NbNiRhRu (Pmmm)
functional: DFT-r2SCAN
magnitude of CQ(Ni): 1.26 MHz
position of the highest-frequency peak in the nickel NQR spectrum: 0.654 MHz
zz component of the Ru electric-field-gradient tensor in its principal axis system: -5.05 ×10²¹ V/m²
Ru quadrupolar asymmetry parameter ηQ: 0.79
magnitude of CQ(Ru): 56.2 MHz
position of the highest-frequency peak in the ruthenium NQR spectrum: 15.4 MHz

Al3Ba3N5 (P-1)
functional: DFT-r2SCAN
nearest-neighbour Al–N distance: 1.89 Å
nearest-neighbour Ba–N distance: 2.63 Å

B2CaLaPd8 (P6/mmm)
functional: DFT-r2SCAN
3d-projected local density of states at the Fermi level per eV per calcium atom: 0.21
5d-projected local density of states at the Fermi level per eV per lanthanum atom: 0.33
4f-projected local density of states at the Fermi level per eV per lanthanum atom: 0.041
4d-projected local density of states at the Fermi level per eV per palladium atom: 0.18
2p-projected local density of states at the Fermi level per eV per boron atom: 0.30

CuMoO4 (P2/c)
functional: r²SCAN+U
average Bader charge of Cu: 1.35 e
average Bader charge of Mo: 2.89 e
average Bader charge of O: -1.06 e

Y3Ir7Si4 (C2/m)
functional: DFT-r2SCAN
volume-normalised absorption cross-section of a small spherical particle in water over 400–700 nm: 14 μm²/μm³
volume-normalised absorption cross-section of a small spherical particle in water over 700–1350 nm: 4.5 μm²/μm³

GeLiTe2 (P-1)
functional: r²SCAN+rVV10
electron effective mass: 0.34 m0

InPd3Sr2 (P63/mmc)
functional: DFT-r2SCAN
electronic DOS at the Fermi energy: 0.49 per eV per atom

NaCeSn2Cl8 (P-1)
functional: r²SCAN+U
average Bader charge of Na: 0.90 e
average Bader charge of Ce: 2.11 e
average Bader charge of Sn: 1.36 e
average Bader charge of Cl: -0.72 e

Br4KTl (Pnna)
functional: r²SCAN+rVV10
zz component of the K electric-field-gradient tensor in its principal axis system: -0.30 ×10²¹ V/m²
K quadrupolar asymmetry parameter ηQ: 0.83
magnitude of CQ(K): 0.436 MHz
position of the highest-frequency peak in the potassium NQR spectrum: 0.241 MHz
zz component of the Tl electric-field-gradient tensor in its principal axis system: -8.77 ×10²¹ V/m²
Tl quadrupolar asymmetry parameter ηQ: 0.55

Cl6GaTl5 (C2/m)
functional: r²SCAN+rVV10
average Bader charge of Tl: 0.73 e
average Bader charge of Ga: 0.74 e
average Bader charge of Cl: -0.73 e

In9Rh4Sc11 (Cmmm)
functional: DFT-r2SCAN
net magnetic moment μ: 0.0 μ_B/atom

EuO9Si3Sn (P-6c2)
functional: DFT-r2SCAN
valence-band separation Ev1 − Ev2 within the VBM spin channel: 0.00 eV

K3Yb(SO4)3 (Cc)
functional: r²SCAN shifted to the HSE06 gap
direct absorption onset at α = 1 μm⁻¹: 4.38 eV
computed absorption onset energy minus bandgap: 0.01 eV
direct absorption onset at α = 10 μm⁻¹: 10.66 eV
direct-transition absorption coefficient α(589 nm): 0.00 per μm
ideal solar conversion efficiency of a 0.5 micron thick PV cell without phonon-assisted absorption: 0.0 %

MgS3Zr (P21/m)
functional: DFT-r2SCAN
shear modulus G: 28.1 GPa
modulus of elasticity: 71.5 GPa
Poisson ratio (ν): 0.27
density ρ: 3.27 g/cm³
bulk modulus −V(∂P/∂V): 50.1 GPa
universal anisotropy index A^U: 1.1

Al2Rh4YZn (P4/mmm)
functional: DFT-r2SCAN
Al 3p electron count per atom (filled states): 2.1
EF-referenced center of mass of the occupied Al 3p partial DOS: -3.48 eV

Cr2NbO9Sr3 (P-3m1)
functional: r²SCAN+U
pressure coefficient of the band gap dE_g/dP: -0.5 meV/GPa
computed band gap volume deformation potential: 0.08 eV
computed volume deformation potential of the minimum direct band gap: -0.16 eV
logarithmic volume derivative of the magnetic moment: 0.47
bulk modulus −V(∂P/∂V): 183 GPa

Cl6CoMnRb2 (R-3m)
functional: r²SCAN+U
valence band effective density of states Nv at room temperature: 7.5e+20 per cm³
valence-band separation Ev1 − Ev2 within the VBM spin channel: 0.00 eV
absolute energy difference between the majority- and minority-spin VBMs: 0.29 eV

Ni3Au2Ga8 (Cmmm)
functional: DFT-r2SCAN
volume-normalised absorption cross-section of a small spherical particle in water over 400–700 nm: 15 μm²/μm³
volume-normalised absorption cross-section of a small spherical particle in water over 700–1350 nm: 4.4 μm²/μm³

Ir3Mg4Zn (I4/mmm)
functional: DFT-r2SCAN
bulk resistivity times mean free path along the axis where the product is largest: 15.5 ×10⁻¹⁶ Ω m²

I4MgMn (R-3m)
functional: DFT-HSE06
computed band gap: 3.3 eV

AgBa2Ga3 (Fmmm)
functional: DFT-r2SCAN
electronic DOS at the Fermi energy: 0.55 per eV per atom

Ba3MgSe8Y3 (R-3m)
functional: r²SCAN+rVV10
absorptive part ε2 of the interband dielectric function averaged from 800 to 2500 nm: 0.38

C8H7BrN4 (Pca21)
functional: r²SCAN+rVV10 shifted to the HSE06 gap
RI (long-wavelength limit): 1.83
ion-clamped dielectric constant: 3.34
real part of the complex refractive index at 589 nm: 1.88
optical birefringence (λ → ∞): 0.441
Δn at 589 nm: 0.508
constringence: 19

H5K4Rb (C2/m)
functional: DFT-r2SCAN
electron effective mass: 0.53 m0

FePt2Cu (I4/mmm)
functional: DFT-r2SCAN
zz component of the Fe electric-field-gradient tensor in its principal axis system: -1.00 ×10²¹ V/m²
Fe quadrupolar asymmetry parameter ηQ: 0.00
zz component of the Cu electric-field-gradient tensor in its principal axis system: -1.55 ×10²¹ V/m²
Cu quadrupolar asymmetry parameter ηQ: 0.00
magnitude of CQ(Cu): 8.26 MHz
position of the highest-frequency peak in the copper NQR spectrum: 4.13 MHz

InMg3 (Pmmm)
functional: DFT-r2SCAN
bandwidth of hyperbolic dispersion: 0.00 eV
absorptive part ε2 of the interband dielectric function averaged from 800 to 2500 nm: 55

marcasite-type NaO2
functional: r²SCAN shifted to the HSE06 gap
computed absorption onset energy minus bandgap: 0.07 eV
direct absorption onset at α = 10 μm⁻¹: 2.78 eV
direct-transition absorption coefficient α(589 nm): 0.00 per μm
ideal solar conversion efficiency of a 0.5 micron thick PV cell without phonon-assisted absorption: 7.6 %

F7InK3 (Cm)
functional: r²SCAN shifted to the HSE06 gap
RI (long-wavelength limit): 1.44
ion-clamped dielectric constant: 2.08
real part of the complex refractive index at 589 nm: 1.46
optical birefringence (λ → ∞): 0.126
Δn at 589 nm: 0.156
constringence: 22

CuFeO5RaY (P4mm)
functional: r²SCAN+U shifted to the HSE06 gap
index of refraction at 589 nm for light polarized perpendicular to the c-axis: 2.46
refractive index for 589 nm light polarised parallel to the c-axis: 2.06

C16H12Cl2CoN8 (P-1)
functional: r²SCAN+rVV10
mean Co Bader volume: 8.9 Å3
mean C Bader volume: 9.4 Å3
mean N Bader volume: 16.5 Å3
mean H Bader volume: 6.0 Å3
mean Cl Bader volume: 29.9 Å3

NbTaW4 (P-3m1)
functional: DFT-r2SCAN
stiffness coefficient c11: 419 GPa
stiffness coefficient c12: 194 GPa
stiffness coefficient c13: 213 GPa
stiffness coefficient c33: 390 GPa
stiffness coefficient c44: 122 GPa
stiffness coefficient c14: 17.8 GPa

MgTaNi4 (F-43m)
functional: DFT-r2SCAN
closest Ni–Ni contact distance: 2.36 Å
nearest-neighbour Mg–Ni distance: 2.77 Å
nearest-neighbour Ta–Ni distance: 2.77 Å